At the rev-vdW-DF2 level, trigonal PtSSe (space group P3m1) (+3% biaxial strain parallel to (0001)) shows an atomic volume of 19.5 A^3/atom.